formula	space group	case	measured	theory	remark	result
Ga5AsSb4	I-4	-0.75% biaxial strain in the (110) plane	unstrained GaAs0.2Sb0.8 (alloy, F-43m): band gap = 0.68 eV (polycrystal, 300 K, optical)	hybrid DFT (HSE06)	-	computed Eg^dir 0.852 eV; strain energy 1.320 meV per atom; mean in-plane stress (negative in compression) -0.906 GPa
Ni3Al (trinickel aluminide)	Cmmm, orthorhombic	-	-	DFT (LDA)	doubtful	Fermi-surface average of vF 2.366 10⁵ m/s